r2SCAN predicts that ZnCoON in P4/nmm (at 300 K) has an upper cut-off frequency enclosing 50% of the integrated spectral thermal conductivity κ(ω) for 100 nm grains of 123 cm-1 and an upper cut-off frequency enclosing 90% of the integrated spectral thermal conductivity κ(ω) for 100 nm grains of 311 cm-1.
r2SCAN+U predicts that FeB$_{4}$O$_{7}$ in P2$_{1}$/m has a percentage change in lattice constant a for a volume change of 1% of 0.33, a per cent change in b-axis length for a unit-cell volume change of 1 per cent of 0.35 and a percent change in lattice parameter c per 1% change in volume of 0.27.
r2SCAN + SOC gives conduction-band electrons in ScInO$_{3}$ in Pnma a thermoelectric power (TEP) at 900 K with doping of 1e+18 per cubic centimetre of -533 uV/K, a thermoelectric power (TEP) at 900 K with doping of 1e+19 per cubic centimetre of -336 uV/K and a thermoelectric power (TEP) at 900 K with doping of 1e+20 per cubic centimetre of -155 uV/K.
HSE06 + SOC gives electrons in defect chalcopyrite HgAl2Se4 in I-4 a maximum S²σ/τ at 300 K of 1.9 ×10¹⁰ W/(m K² s), a maximum S²σ/τ at 600 K of 7.5 ×10¹⁰ W/(m K² s) and a maximum S²σ/τ at 900 K of 17 ×10¹⁰ W/(m K² s).
r2SCAN gives AlH3 in R-3c (at 600 K) a phonon frequency below which 50% of the heat is carried of 167 cm-1 and a phonon frequency below which 90% of the heat is carried of 287 cm-1.
r2SCAN gives hexagonal barium titanate in P6$_{3}$/mmc a percentage change in lattice constant a for a volume change of 1% of 0.35 and a percent change in lattice parameter c per 1% change in volume of 0.30.
r2SCAN gives Cd$_{3}$BeTe$_{4}$ in P-43m a Kurtz–Perry effective second-harmonic generation coefficient d$_{KP}$ of 36.0 pm/V, a max. d$_{SHG}$ (all polarizations parallel) of 49.2 pm/V, a RI of 2.723 and a Miller's delta of 0.136 pm/V.
HSE06 + SOC predicts that hole carriers in wurtzite aluminum antimonide in P6$_{3}$mc has a thermoelectric power (TEP) at 900 K with doping of 1e+18 per cubic centimetre of 563 uV/K, a thermoelectric power (TEP) at 900 K with doping of 1e+19 per cubic centimetre of 369 uV/K and a thermoelectric power (TEP) at 900 K with doping of 1e+20 per cubic centimetre of 194 uV/K.
HSE06 + SOC gives conduction-band electrons in Al$_{2}$Se$_{2}$S in Imm2 a maximum power factor per unit relaxation time (PF/τ) for Seebeck magnitudes ≥ 100 μV/K at 300 K of 6.4 ×10¹⁰ W/(m K² s) and a maximum power factor per unit relaxation time (PF/τ) for Seebeck magnitudes ≥ 100 μV/K at 600 K of 24 ×10¹⁰ W/(m K² s).
r2SCAN+rVV10 and PBEsol predicts that SrGdCuSe$_{3}$ in Pnma has a vibrational frequency with the highest IR intensity of 144 cm-1, an I$_{IR}$ of the strongest band of 333 km/mol, a combined IR intensity of all vibrational modes of 1186 km/mol and a highest LO frequency of the IR-active modes of 204 cm-1.
HSE06 + SOC predicts that holes in Rb2PaF7 in C2/c (remark: The holes are so heavy that they may hop rather than move in bands, which the calculation assumes) has a thermoelectric power (TEP) at 600 K with doping of 1e+18 per cubic centimetre of 786 uV/K, a thermoelectric power (TEP) at 600 K with doping of 1e+19 per cubic centimetre of 587 uV/K, a thermoelectric power (TEP) at 600 K with doping of 1e+20 per cubic centimetre of 389 uV/K and a thermoelectric power (TEP) at 600 K with doping of 1e+21 per cubic centimetre of 188 uV/K.
r2SCAN+U and HSE06 predicts that Ce(HCO$_{2}$)$_{3}$ (cerium formate) in R3m has a vibrational frequency with the highest IR intensity of 1591 cm-1, an I$_{IR}$ of the strongest band of 4396 km/mol, a combined IR intensity of all vibrational modes of 7769 km/mol and a highest LO frequency of the IR-active modes of 3028 cm-1.
r2SCAN+rVV10 gives 2H-gallium(II) sulfide a mean onsite force constant of the gallium atoms of 170 N/m and a mean onsite force constant of the sulfur atoms of 153 N/m.
r2SCAN predicts that ScCrS$_{3}$ in R-3 has a max. phonon frequency of 392 cm-1, a frequency of the uppermost LO branch as q → 0 of 375 cm-1, a phonon band centre of 237 cm-1, a first-moment Debye temperature of 455 K, a largest gap in the phonon spectrum of 0 cm-1 and a zero-point vibrational energy of 44.1 meV atom⁻¹.
r2SCAN gives huntite-type gadolinium aluminum borate (at 600 K) a phonon thermal conductivity in the a direction inside one 100 nm grain of 4.8 W/m·K, an intragranular κ$_{lat}$ along the b axis (grain size 100 nm) of 4.8 W/m·K and an intragrain lattice thermal conductivity along c for a grain size of 100 nm of 4.4 W/m·K.
r2SCAN + SOC predicts that hole carriers in CaSc$_{2}$O$_{4}$ (calcium scandate) in Cmcm has a thermoelectric power (TEP) at 300 K with doping of 1e+18 per cubic centimetre of 644 uV/K, a thermoelectric power (TEP) at 300 K with doping of 1e+19 per cubic centimetre of 446 uV/K, a thermoelectric power (TEP) at 300 K with doping of 1e+20 per cubic centimetre of 251 uV/K and a thermoelectric power (TEP) at 300 K with doping of 1e+21 per cubic centimetre of 84 uV/K.
r2SCAN+rVV10 predicts that InTeS in P2$_{1}$/c (remark: has imaginary modes; may be too low, without LO-TO splitting) has a max. phonon frequency of 326 cm-1.
r2SCAN + SOC predicts that electrons in HoAs in Fm-3m (remark: The undoped crystal's own electrons and holes change the coefficient by 10 μV/K or more up to 10²⁰ per cm³ at 300 K, up to 10²¹ at 600 K and up to 10²¹ at 900 K, and the second set's often at heavier doping and lower temperature too. Those values hang on the overlap, and on giving electrons and holes the same relaxation time. r2SCAN can close a real gap. In the DFT code and without spin-orbit coupling, HSE06 gives these bands no gap) has a thermoelectric power (TEP) at 900 K with doping of 1e+18 per cubic centimetre of -19 uV/K, a thermoelectric power (TEP) at 900 K with doping of 1e+19 per cubic centimetre of -19 uV/K, a thermoelectric power (TEP) at 900 K with doping of 1e+20 per cubic centimetre of -22 uV/K and a thermoelectric power (TEP) at 900 K with doping of 1e+21 per cubic centimetre of -35 uV/K.
r2SCAN + SOC gives hole carriers in CsCeCuS$_{3}$ in Cmcm (remark: The undoped crystal's own electrons and holes change the coefficient by 10 μV/K or more up to 10¹⁸ per cm³ at 600 K and up to 10¹⁹ at 900 K, and the second set's often at heavier doping and lower temperature too. Those values hang on the gap, and on giving electrons and holes the same relaxation time. r2SCAN usually makes a gap too narrow. HSE06 gives these bands a gap of 1.69 eV) a thermoelectric power (TEP) at 900 K with doping of 1e+18 per cubic centimetre of 440 uV/K, a thermoelectric power (TEP) at 900 K with doping of 1e+19 per cubic centimetre of 446 uV/K, a thermoelectric power (TEP) at 900 K with doping of 1e+20 per cubic centimetre of 376 uV/K and a thermoelectric power (TEP) at 900 K with doping of 1e+21 per cubic centimetre of 196 uV/K.
HSE06 + SOC predicts that conduction-band electrons in SnTeSe$_{4}$ in P2/m has a thermoelectric power (TEP) at 300 K with doping of 1e+18 per cubic centimetre of -323 uV/K, a thermoelectric power (TEP) at 300 K with doping of 1e+19 per cubic centimetre of -176 uV/K and a thermoelectric power (TEP) at 300 K with doping of 1e+20 per cubic centimetre of -51 uV/K.
r2SCAN gives hcp Zn in P63/mmc a per-axis rms displacement of Zn atoms from equilibrium at 0 K of 0.050 Å.
r2SCAN+U gives Ni$_{3}$PdO$_{6}$ in R3 a nickel phonon band centre of 270 cm-1, a palladium phonon band centre of 271 cm-1 and an oxygen phonon band centre of 477 cm-1.
HSE06 + SOC predicts that holes in CaAg2GeSe4 in I222 has a thermoelectric power (TEP) at 600 K with doping of 1e+18 per cubic centimetre of 459 uV/K, a thermoelectric power (TEP) at 600 K with doping of 1e+19 per cubic centimetre of 267 uV/K and a thermoelectric power (TEP) at 600 K with doping of 1e+20 per cubic centimetre of 104 uV/K.
r2SCAN predicts that La2Mn2O3Se2 in I4/mmm (remark: without LO-TO splitting) has a top zone-centre optical mode of 456 cm-1.